Calculated properties

Compound	Symmetry	Functional	Remark	Enthalpy of mixing ΔH_mix from the P4̄m2 end members Na₂MgZnAs₂ and Na₂MgZnSb₂ [meV atom⁻¹]
Na₄Mg₂Zn₂Sb₃As	Fmm2, orthorhombic	AM05	doubtful: the cell and its end members may not have kept one structure	-1.910